DFT results

With DFT-r2SCAN, we obtain for an O vacancy holding one H (charge +1) in amorphous In-Ga-Zn-O (In:Ga:Zn = 10:1:1) (remark: not checked against measurements; a learned potential made the glass; with the core hole its sign may differ; some sites aren't minima in HSE06) a 1σ spread over 21 sites of the initial-state O 1s core-level shift, site-averaged over O atoms within 4 Å of the defect, relative to those atoms without the defect of 0.07 eV. Calculations on an O vacancy holding one H (charge -1; with two electrons trapped on metals) in Ga₂O₃ in the amorphous state with DFT-r2SCAN (remark: not checked against measurements; a learned potential made the glass; with the core hole its sign may differ; some sites aren't minima in HSE06; some sites include a lasting rearrangement of the glass) yield a 1σ spread over 27 sites of the initial-state O 1s core-level shift, site-averaged over O atoms within 4 Å of the defect, relative to those atoms without the defect of 0.12 eV. Calculations on an O vacancy holding one H (charge -1; with two electrons trapped on metals) in amorphous In-Ga-Zn-O (In:Ga:Zn = 1:1:2) with DFT-r2SCAN (remark: not checked against measurements; a learned potential made the glass; with the core hole its sign may differ; most sites may ionize in a larger cell; some sites include a lasting rearrangement of the glass; most sites are probably less stable than at charge +1) yield a 1σ spread over 29 sites of the initial-state O 1s core-level shift, site-averaged over O atoms within 4 Å of the defect, relative to those atoms without the defect of 0.10 eV.